First-principles data

yttrium chromite (YCrO3) (space group R-3c)
functional: B3LYP
total magnetic moment per atom: 0.00 μB/atom

Hg2SrTl (space group Fm-3m)
functional: LDA
electronic density of states near the Fermi level (within about 0.2 eV): 0.437 states/eV per atom
average electron speed at the Fermi level: 9.813 10⁵ m/s